{"formula": "iron cobalt silicide Fe5Co6Si", "sg": "Immm, no. 71", "case": "neutral Co monovacancy (14-fold site), 24 atoms per supercell, pure elements as reference", "xc": "PET-OMat-S (machine-learned potential)", "defect formation energy [eV]": 1.48}